First-principles data

adsorbed GaCl3 on a bare α-Al2O3 (0001) surface, coverage 0.73 per nm², intact; r²SCAN+rVV10; deformation energy of the surface 2.21 eV; adsorbate strain energy (distortion/interaction analysis) 3.02 eV; interaction energy between the deformed adsorbate and the deformed surface -9.92 eV; nonlocal dispersion contribution to the adsorption energy -0.47 eV; ΔZPVE upon adsorption 0.05 eV; highest adsorbate harmonic frequency 394 cm^-1
gaseous TiMeF⁻, doublet, anion of: fluoro(methyl)titanium; PBE0-D3(BJ)//ωB97X-D3(BJ); quartet-state electronic energy with respect to the doublet state 0.13 eV
aqueous cleavage of the Si-Sb bond of SiH2(OH)-SbH2 (a cluster model of antimony-doped silicon) by water, 3 further explicit waters, in pure water, direct path with no adduct; ωB97M-V/C-PCM//B3LYP-D4 (remark: this method missed its lab check); Gibbs free energy barrier at 25 °C (largest rise from the reactants or any preceding minimum) 59.2 kJ mol⁻¹; lg(k/s⁻¹) per bond from Eyring theory in pure H2O at 25 °C 2.4
clean (001) surface of silicon with 2×1 periodicity, reaction H2S(g) → SH* + H* (dissociative adsorption) at the two atoms of one dimer (bare Si and bare Si), 2.36 nm² cell; transition-state theory on HSE06-D3(BJ)//r²SCAN+rVV10 (remark: r2SCAN+rVV10 missed its lab check on barriers); common logarithm of the rate constant in s⁻¹ for the adsorbed reactant to cross the barrier at 400 °C 11.2; common logarithm of the rate constant in s⁻¹ for the adsorbed reactant to cross the barrier at 600 °C 11.5; common logarithm of the rate constant in s⁻¹ for the adsorbed reactant to cross the barrier at 800 °C 11.7; common logarithm of the rate constant in s⁻¹ for the adsorbed reactant to cross the barrier at 1000 °C 11.8
TiSi2 (space group Cmcm), F trapped at a vacancy of Ti, F next to 1 Si, host Si displaced off the lattice sites, including the vacancy's formation, F taken from F2 gas, removed Ti referred to the pure element; r²SCAN+rVV10 on rescaled r²SCAN geometries (remark: not checked against measurements); E_sol (no ZPE) 1.48 eV; heat of solution with the ZPE correction calculated in r2SCAN 1.51 eV
polar o-phase (Pca21) ZrO2 (010) film with 6 layers of metal ions and vacuum on both sides, polar axis c, with 2 × (O added as a peroxide) on each face per 27 Å² cell; one-shot HSE06 on r²SCAN+rVV10 orbitals and geometries (remark: not checked against measurements); surface energy σ (mean of both faces, relative to the crystal and free O2 at 0 K) 2.07 J/m²; total energy referenced to the bulk monoclinic (P21/c) crystal and isolated O2 molecules at T = 0 K 639.2 meV per cation; energy of the parent bulk crystal relative to the bulk monoclinic (P21/c) phase 62.4 meV per cation; chemisorption energy per O from O2 as a peroxo species on the bare film (negative when favoured) 0.268 eV; ionization potential change ΔI compared with the bare slab (bulk valence band top to vacuum level, both faces averaged) 1.66 eV
amorphous phase of InGaZnO4 (3 K/ps quench), O atom (bonded to 1 In and 3 Zn; 2.84 Å from the defect) at interstitial H (charge -1; as a hydroxyl; nearest metals Ga at 2.4 Å, Zn at 2.5 Å, Zn at 2.6 Å, In at 2.7 Å and In at 2.8 Å); HSE06 on r²SCAN geometries (remark: such values missed their lab check; a learned potential made the glass; metals trap two of the electrons, and in HSE06 such forms are almost never as stable as charge +1; includes a lasting rearrangement of the glass); ¹⁷O QCC (C_Q) 1.06 MHz
(B, Lu)-codoped w-AlN with B on 8.33% and Lu on 8.33% of cation sites, stress-free, one quasi-random Al40B4Lu4N48 cell; HSE06 (remark: the same calculation in r2SCAN+rVV10 missed its lab check); ε∞ (E ⊥ c) 4.43; extraordinary component of the high-frequency dielectric tensor, E ∥ c 4.56
bare RuAl(110) surface, C atom (bonded to O, and to Ru of the surface) of intact adsorbed CO, coverage 1.00 per nm²; r²SCAN on r²SCAN+rVV10 geometries; Bader effective charge of carbon in the ground state 0.89 e; final-state Bader charge of C, including the core-hole charge 0.23 e; adsorbate Bader electron gain in the core-hole state (overstates charge transfer) 1.05
β-Si3N4, Si-site B paired with N-site O, charge -1, spin 1/2, on the N site with 3 Si at a mean 1.74 Å, about C1 symmetry; r²SCAN on HSE06 geometries (remark: this charge is never the stable one); total net spin on boron atoms 0.50 electrons; total net spin on nitrogen atoms 0.23 electrons; total net spin on oxygen atoms 0.01 electrons; total net spin on silicon atoms 0.26 electrons
Si2N2O (space group Cmc21), vacancy of O, in its lowest form at each charge; r2SCAN (remark: not checked against measurements); relaxation volume ΔV_rel of the +2 charge state, Fermi energy at the valence band edge 2.6 Å3; trace of the relaxation volume tensor for q = +2, E_F at the CBM 23.9 Å3; ∂E^f/∂ε_biax, (001) plane, tensile ε > 0, q = +2, E_F = VBM -14 meV/%; slope of defect formation energy vs. tensile strain, uniaxial stress along [100], charge +2, Fermi level at the valence band edge 66 meV/%
gaseous bis(trimethylsilyl)tellurium (Te(SiMe3)2), Si atom (bonded to 3 C and Te; one of 2 alike), isolated molecule; r²SCAN+rVV10; internuclear distance of the silicon-carbon bond 1.87 Å; internuclear distance of the silicon-tellurium bond 2.52 Å
clean (010)-oriented β-Ga2O3 slab, reaction GaCl3(PMe3)* + 3 H* (on O) → Ga vacancy holding 3 H + GaCl3(PMe3)(g) at a top Ga atom (originally bonded to 3 O), 1.37 nm² cell; rev-vdW-DF2//r²SCAN+rVV10 (remark: not checked against measurements; a state may be metastable; the surface is metastable, as it has a lower form); etch product desorption energy 2.68 eV
thermal ALD of Mo on Mo(110) from Mo(acac)3, then chd, doses: 10 Pa for 2 s then 100 Pa for 10 s, with 5 s purges, acac: acetylacetonate, chd: 1,3-cyclohexadiene; a mean-field microkinetic model on rev-vdW-DF2 (worse than guessing on published processes) (remark: this model missed its lab check; the precursor already loosens a ligand as it lands; the model has no sink for the precursor's carbon, so any that stays limits growth; no growth of Mo, with solid C favoured; that may be false, as this functional puts deposition too far uphill); net GPC (Mo, 100 °C) 0.00 atoms/nm²; net GPC (Mo, 200 °C) 0.00 atoms/nm²; net GPC (Mo, 300 °C) 0.00 atoms/nm²; net GPC (Mo, 400 °C) 0.00 atoms/nm²
one Cu atom on free-standing single-layer h-BN with an SW (55-77) defect, where it lands from above; r²SCAN+rVV10 (remark: the atom heals the defect); atoms-in-molecules (AIM) charge on Cu 0.05 e; Hirshfeld atomic spin moment, Cu 0.69 μ_B; total magnetic moment 1 μ_B; minimum Cu–B separation 2.17 Å
the product complex of the gas-phase protolysis CoCp2 + HCl → CoCpCl + CpH, doublet; ωB97X-D3(BJ); Co-C bond length (bond that breaks during the reaction) 2.12 Å; Mayer bond order of the Co–C bond broken in the reaction 1.04; H-Cl bond length (bond that breaks during the reaction) 4.90 Å; Mayer bond order of the H–Cl bond broken in the reaction 0.00; Co–Cl distance (bond formed in the reaction) 2.18 Å; MBO(Co–Cl) for the bond formed during the reaction 0.91
HN(CH3)2 adsorbed on the W (110) facet; RPBE//rev-vdW-DF2 (remark: the same calculation in rev-vdW-DF2 missed its lab check on binding energies); Gibbs adsorption energy within the harmonic approximation at 200 °C and 10 Pa 0.74 eV; Gibbs adsorption energy within the harmonic approximation at 300 °C and 10 Pa 0.99 eV; Gibbs adsorption energy within the harmonic approximation at 400 °C and 10 Pa 1.24 eV
Si (Fd-3m) with C on 1.56% of the Si sites (7.7×10²⁰ cm⁻³), periodic array of neutral dopants, at the undoped r2SCAN lattice, site symmetry -43m; r2SCAN (remark: not checked against measurements); mean nearest-neighbour distance of carbon 2.029 Å; C offset from the regular lattice position 0.00 Å; average bond length of the replaced host atom before doping 2.357 Å
amorphous InGaZnO_x (In/Ga/Zn molar ratio 3/1/2), Zn atom (neighbours O at 1.93, 1.96, 1.96 and 2.01 Å; nearest metal In at 2.98 Å; 2.66 Å from the defect) at interstitial H (charge 0; as H on metal; nearest metals In at 2.4 Å, Zn at 2.7 Å, Zn at 2.8 Å, Zn at 3.0 Å and In at 3.1 Å); HSE06 on r²SCAN geometries (remark: a learned potential made the glass; the structure isn't a minimum in HSE06; the isotropic part lacks core polarization; this form is never the stable one in HSE06); isotropic ⁶⁷Zn hyperfine coupling constant -6.6 MHz; zinc-67 principal hyperfine parameter A of smallest magnitude -5.9 MHz; zinc-67 principal hyperfine parameter A of intermediate magnitude -6.7 MHz; zinc-67 principal hyperfine parameter A of largest magnitude -7.2 MHz
HfZrO4 (space group Pc), N on O's site next to Ta on Hf's site, polar orthorhombic phase, Hf and Zr in alternate (001) planes, charge 0, at a 4-fold site of O, C1 symmetry, local vibrational mode: the only one; RPBE at r²SCAN's lattice (remark: its lab check passed, but had no case like this; may lie within the host's longitudinal optical band); wave number within the harmonic approximation 783 cm^-1
interstitial O in amorphous In-Ga oxide (In:Ga = 1:2), at a site where it rests at charge 0 as a peroxide ion, with O bonded to Ga at 1.95 Å, In at 2.20 Å, and O bonded to Ga at 2.02 Å, In at 2.17 Å, Fermi level at the conduction band minimum, against ½O2; DD-PBE0 (remark: a learned potential made the glass; not checked against measurements, and a related check on crystals missed; one site in one model); defect formation energy, q = 0 0.31 eV; defect formation energy, q = -2 -2.65 eV
SiO2 on the polar faces of 4H-SiC (model 3), C atom (bonded to 1 F at 1.43 Å and 3 Si at 1.88 to 1.90 Å; bonded to the added F; 0.8 Å into the 4H-SiC from the interface at the C face (000-1) of 4H-SiC) at a C dangling bond (backed by three Si) with added F (charge -2; 0.1 Å into the 4H-SiC from the interface at the C face (000-1) of 4H-SiC) in a stack; HSE06 (remark: one small model of the interface); net charge on C from ground-state IAO population analysis -0.50 e
gas-phase reaction IrF6 + N2H4 → Ir(NH2NH)F5 + HF; ωB97M-V//ωB97X-D3(BJ) (remark: spin-contaminated); Eckart tunneling factor at the highest transition state (100 °C, doublet path) 1; Eckart tunneling factor at the highest transition state (200 °C, doublet path) 1; Eckart tunneling factor at the highest transition state (300 °C, doublet path) 1; Eckart tunneling factor at the highest transition state (400 °C, doublet path) 1
KCu4S3 (space group P4/mmm), r2SCAN structure; PBEsol + Boltzmann transport with a constant mean free path (remark: the same calculation in r2SCAN missed its lab check; so anisotropic that a polycrystal's value can lie far from the mean); normal Hall coefficient at 295 K (low field along a, negative for n-type conduction) 12.5 ×10⁻¹⁰ m³/C; ordinary Hall coefficient R_0 in the low-field limit (T = 295 K, H ∥ c, negative for electrons) 6.17 ×10⁻¹⁰ m³/C; direction-averaged ordinary low-field Hall coefficient R_H at 295 K (negative for electrons) 10.4 ×10⁻¹⁰ m³/C
4H-SiC (space group P63mc), H in an interstitial position paired with N in an interstitial position, 4H polytype, charge +1, Cs symmetry, local vibrational mode: the highest of 5, mainly a stretch of C-H; r2SCAN; anharmonic fundamental wavenumber without mode coupling 2851 cm^-1; anharmonic first-overtone frequency 5560 cm^-1; ν_anh(0→1) with D replacing H 2114 cm^-1; frequency ratio r = ω_H/ω_D including anharmonicity 1.348; relative anharmonic correction to the harmonic frequency -4.7 %
post-reaction complex for the gas-phase ligand metathesis SiH2Cl2 + AlH3 → SiH3Cl + AlH2Cl, singlet; ωB97X-D3(BJ); Si-Cl bond length (bond that breaks during the reaction) 3.39 Å; Mayer bond order of the Si–Cl bond broken in the reaction 0.05; Al-H bond length (bond that breaks during the reaction) 3.29 Å; Mayer bond order of the Al–H bond broken in the reaction 0.00; Si–H distance (bond formed in the reaction) 1.47 Å; MBO(Si–H) for the bond formed during the reaction 0.96
a-In-Zn-O (cation ratio In:Zn = 5:1), O atom (bonded to 2 In and 1 Zn; 3.30 Å from the defect) at an O vacancy (charge +2; the missing O was bonded to 4 In and 1 Zn; nearest metals Zn at 2.2 Å, In at 2.5 Å, In at 2.6 Å, In at 2.7 Å and In at 2.8 Å); LAK on r²SCAN geometries (remark: such values missed their lab check; a learned potential made the glass); ¹⁷O QCC (C_Q) 4.32 MHz
wurtzite ZnO (space group P63mc), Zn-site Cu paired with a vacant Zn site, charge -2, spin 1/2, about Cs symmetry, nucleus: O with 1 Cu at 1.92 Å and 3 Zn at 1.94 to 1.98 Å, 1.92 Å from the atom with the most spin; PBEsol on HSE06 geometries; ¹⁷O A_iso -8.78 MHz; oxygen-17 anisotropic hyperfine constant b, defined by A∥ = a + 2b -10.5 MHz; ¹⁷O quadrupole coupling constant -0.73 MHz; site spin magnetisation (Voronoi-cell integration) 0.062 electrons
clean Si0.75Ge0.25(001)-(2×1), reaction SiH3CH3(g) → SiH2CH3* + H* (dissociative adsorption) at the two atoms of one dimer (bare Si and bare Si), 2.41 nm² cell; transition-state theory on rev-vdW-DF2//r²SCAN+rVV10 (remark: r2SCAN+rVV10 missed its lab check on barriers; one random arrangement of the alloy); common logarithm of the rate constant in s⁻¹ for the adsorbed reactant to cross the barrier at 800 °C 10.2; common logarithm of the rate constant in s⁻¹ for the adsorbed reactant to cross the barrier at 1000 °C 10.6
gaseous TiF(NMe2), name: (dimethylamido)fluorotitanium; ωB97M-V//ωB97X-D3(BJ); cation energy change on optimisation from the neutral molecule's geometry -0.18 eV; negative-ion energy change on relaxing from the neutral's geometry -0.09 eV
the aqueous cleavage of the In-Sb bond of In(OH)2(H2O)-SbH2 (a cluster model of InSb) by HCl, 3 further explicit waters, etchant at 1 mol/L, its parts already together, a path on which the metal first binds the new group; ωB97M-V/SMD//B3LYP-D4 (remark: this method missed its lab check; the vibrations don't confirm a saddle; includes the metal's uptake of water; the metal may hold too few waters); electronic energy of the indium–antimony bond cleavage transition state (TS3) referenced to the infinitely separated reactants -45.9 kJ mol⁻¹
the aqueous cleavage of the Si-O bond of Si(CH2Cl)(OH)2-OSiH3 (a cluster model of a low-k film or a silane's monolayer) by HF, 3 further explicit waters, etchant at 1 mol/L, associative path; r²SCAN-D4/SMD//B3LYP-D4 (remark: this method missed its lab check; the change with temperature is unreliable); decadic logarithm of the Eyring–Polanyi rate per bond in s⁻¹ at 80 °C with etchant at 1 mol dm⁻³ 4.4